Computed values

Compound & Space group & Method & Result \\
\hline
MgMnTe2 & I-42d & DFT (r2SCAN) & volumetric mass density 4.25 g/cm^3; E$_{hull}$ (compound itself excluded from the hull) 14 meV per atom; cohesive energy (E$_{coh}$) 3.19 eV/atom \\
Cd4SeS3 & P-43m & r2SCAN+rVV10 & volumetric mass density 5.02 g/cm^3; E$_{hull}$ (compound itself excluded from the hull) 6 meV per atom; cohesive energy (E$_{coh}$) 2.92 eV/atom \\
ThOs$_{2}$SiC & #63 & DFT (r2SCAN) & volumetric mass density 13.59 g/cm^3; E$_{hull}$ (compound itself excluded from the hull) -52 meV per atom; cohesive energy (E$_{coh}$) 7.48 eV/atom; DOS at E$_{F}$ 0.34 per eV per atom \\
CdZnSe$_{2}$ & #115 & r2SCAN+rVV10 & volumetric mass density 5.52 g/cm^3; E$_{hull}$ (compound itself excluded from the hull) 14 meV per atom; cohesive energy (E$_{coh}$) 2.87 eV/atom \\
Al(SO$_{4}$)F & #2 & r2SCAN+rVV10 & volumetric mass density 3.15 g/cm^3; E$_{hull}$ (compound itself excluded from the hull) -9 meV per atom; cohesive energy (E$_{coh}$) 5.15 eV/atom \\
Rb$_{2}$SiAs$_{2}$ & #72 & DFT (r2SCAN) & volumetric mass density 3.57 g/cm^3; E$_{hull}$ (compound itself excluded from the hull) -96 meV per atom; cohesive energy (E$_{coh}$) 2.96 eV/atom \\
NbPtSi & #62 & DFT (r2SCAN) & volumetric mass density 11.52 g/cm^3; E$_{hull}$ (compound itself excluded from the hull) -108 meV per atom; cohesive energy (E$_{coh}$) 6.46 eV/atom; DOS at E$_{F}$ 0.49 per eV per atom \\
MgCN$_{2}$ & #166 & DFT (r2SCAN) & volumetric mass density 2.46 g/cm^3; E$_{hull}$ (compound itself excluded from the hull) -317 meV per atom; cohesive energy (E$_{coh}$) 5.48 eV/atom \\
Pt$_{3}$SnBi$_{2}$ & #63 & DFT (r2SCAN) & volumetric mass density 14.02 g/cm^3; E$_{hull}$ (compound itself excluded from the hull) 16 meV per atom; cohesive energy (E$_{coh}$) 4.52 eV/atom; DOS at E$_{F}$ 0.42 per eV per atom \\
AgBi$_{2}$Se$_{3}$Cl & #11 & r2SCAN+rVV10 & volumetric mass density 7.45 g/cm^3; E$_{hull}$ (compound itself excluded from the hull) -4 meV per atom; cohesive energy (E$_{coh}$) 3.07 eV/atom \\
Mg14SnBi & P-6m2 & DFT (r2SCAN) & volumetric mass density 3.02 g/cm^3; E$_{hull}$ (compound itself excluded from the hull) 61 meV per atom; cohesive energy (E$_{coh}$) 1.88 eV/atom; DOS at E$_{F}$ 0.38 per eV per atom \\
Cu2InS3 & Cc & r2SCAN+rVV10 & volumetric mass density 4.79 g/cm^3; E$_{hull}$ (compound itself excluded from the hull) -4 meV per atom; cohesive energy (E$_{coh}$) 3.88 eV/atom; DOS at E$_{F}$ 0.47 per eV per atom \\
Cu$_{2}$TiTe$_{3}$ & #12 & rev-vdW-DF2 & volumetric mass density 6.65 g/cm^3; E$_{hull}$ (compound itself excluded from the hull) -25 meV per atom; DOS at E$_{F}$ 0.09 per eV per atom \\
Zn$_{2}$NiTa$_{2}$O$_{8}$ & #15 & r2SCAN+U & volumetric mass density 7.83 g/cm^3; E$_{hull}$ (compound itself excluded from the hull) 9 meV per atom \\
Mn$_{5}$GeB$_{2}$ & #140 & DFT (r2SCAN) & volumetric mass density 7.15 g/cm^3; E$_{hull}$ (compound itself excluded from the hull) 53 meV per atom; cohesive energy (E$_{coh}$) 4.31 eV/atom; DOS at E$_{F}$ 0.57 per eV per atom \\
Cu$_{2}$InTe$_{3}$ & #9 & r2SCAN+rVV10 & volumetric mass density 6.21 g/cm^3; E$_{hull}$ (compound itself excluded from the hull) 2 meV per atom; cohesive energy (E$_{coh}$) 3.31 eV/atom; DOS at E$_{F}$ 0.41 per eV per atom \\